We ran harmonic transition-state theory on rev-vdW-DF2 on *Ir(CH2CHCH2)(CO)3 → *Ir(CH2CCH2)(CO)3 + *H on NH*-precovered Ir(111), 5.6 NH* nm⁻² (supercell area of 1.61 nm²) (remark: this method missed its lab check on clean surfaces' barriers; a bond is so stretched that an adsorbate may be little more than its pieces; a ligand is bound by another atom than usual; the layer rearranges into a higher form than its reference, and a lower one may exist; an adsorbed state may be short-lived; the layer has a lower arrangement that the search missed; the search may have missed a lower arrangement of the layer; may be too fast, as any rise to the separated fragments isn't counted) and found that its log10 k_fwd (s⁻¹) at 200 °C is 11.1, its log10 k_fwd (s⁻¹) at 300 °C is 11.5 and its log10 k_fwd (s⁻¹) at 400 °C is 11.7.
We ran harmonic transition-state theory on optB88-vdW//rev-vdW-DF2 on Ru(acac)2(CO)2* → Ru(acac)(CO)2* + acac* on Ru(0001)/O (7.5 O per nm²) (1.59 nm² cell, acac: acetylacetonate) (remark: the same calculation in rev-vdW-DF2 missed its lab check on clean surfaces' barriers; only an estimate, as no saddle converged; may be too fast, as any rise to the separated fragments isn't counted) and found that its log10 k_fwd (s⁻¹) at 200 °C is 5.7, its log10 k_fwd (s⁻¹) at 300 °C is 7.1 and its log10 k_fwd (s⁻¹) at 400 °C is 8.2.
When the reaction Rh(cod)(Cp)* → Rh(cyclo[CCH2CH2CHCHCH2CH2CH])(Cp)* + H* on Rh(211) precovered with 7.9 O per nm² (1.78 nm² cell, cod: 1,5-cyclooctadiene) is calculated with harmonic transition-state theory on r2SCAN+rVV10//rev-vdW-DF2 (remark: the same calculation in rev-vdW-DF2 missed its lab check on clean surfaces' barriers; the surface itself rearranges; the layer rearranges into a higher form than its reference, and a lower one may exist; an adsorbate's ring lies on the surface, and has nearly left its metal; the barrier may be too high, as the path starts above the reactants' lowest state; the slab's lower magnetic state isn't used; may be too fast, as any rise to the separated fragments isn't counted), the log10 k_fwd (s⁻¹) at 200 °C is 4.0, the log10 k_fwd (s⁻¹) at 300 °C is 5.7 and the log10 k_fwd (s⁻¹) at 400 °C is 6.8.
We ran harmonic transition-state theory on rev-vdW-DF2 on the dissociation of adsorbed NH3 into adsorbed NH2 and H on F-precovered Mo(321) (10.8 F atoms per nm²) (supercell area of 1.11 nm²) (remark: this method missed its lab check on clean surfaces' barriers) and found that its log10 k_fwd (s⁻¹) at 200 °C is 3.3, its log10 k_fwd (s⁻¹) at 300 °C is 4.8, its log10 k_fwd (s⁻¹) at 400 °C is 5.9 and its log10(k_rev/s⁻¹) at 300 °C, per site at unit coverages is 3.0.
When the reaction Ni(Me-amd)* + H* → Ni* + HMe-amd* on Al-terminated NiAl(100) (HMe-amd: N,N'-dimethylacetamidine, Me-amd: N,N'-dimethylacetamidinate) is calculated with harmonic transition-state theory on r2SCAN+rVV10//rev-vdW-DF2 (remark: the same calculation in rev-vdW-DF2 missed its lab check on barriers), the common logarithm of the rate constant of the forward reaction in s⁻¹ per site, at 200 °C and unit coverages is -2.5, the common logarithm of the rate constant of the forward reaction in s⁻¹ per site, at 300 °C and unit coverages is 0.2, the common logarithm of the rate constant of the forward reaction in s⁻¹ per site, at 400 °C and unit coverages is 2.1 and the log10(k_rev/s⁻¹) at 300 °C, per site at unit coverages is 2.8.
When the reaction CNH2* → NH2* + C* on Al/Ru-terminated RuAl(110) is calculated with harmonic transition-state theory on RPBE//rev-vdW-DF2, the log10 k_fwd (s⁻¹) at 200 °C is -1.4, the log10 k_fwd (s⁻¹) at 300 °C is 1.1, the log10 k_fwd (s⁻¹) at 400 °C is 2.8 and the log10(k_rev/s⁻¹) at 300 °C, per site at unit coverages is 2.9.
We ran harmonic transition-state theory on r2SCAN+rVV10//rev-vdW-DF2 on the Al(CH3)Cl2* → Al(CH3)Cl* + Cl* step on the (101) face of Al/Cu-terminated θ-CuAl2 (remark: the same calculation in rev-vdW-DF2 missed its lab check on barriers) and found that its log10 k_fwd (s⁻¹) at 200 °C is 12.6, its log10 k_fwd (s⁻¹) at 300 °C is 12.7, its log10 k_fwd (s⁻¹) at 400 °C is 12.8, its log10(k_rev/s⁻¹) at 300 °C, per site at unit coverages is 12.2 and its log10 γ at 300 °C, γ = reaction probability per gas-surface collision is 0.0.
When the splitting of surface-bound SiBr2Cl2 into surface-bound SiBrCl2 and one bromine adatom on the molybdenum/silicon-terminated (110) face of tetragonal MoSi2 is calculated with harmonic transition-state theory on rev-vdW-DF2 (remark: this method missed its lab check on barriers; the saddle has no imaginary mode on a rigid slab; the barrier may be too low, as DFT didn't follow the whole path), the log10 k_fwd (s⁻¹) at 200 °C is 9.4, the log10 k_fwd (s⁻¹) at 300 °C is 10.0, the log10 k_fwd (s⁻¹) at 400 °C is 10.4, the log10(k_rev/s⁻¹) at 300 °C, per site at unit coverages is 5.1 and the log10 γ at 300 °C, γ = reaction probability per gas-surface collision is 0.0.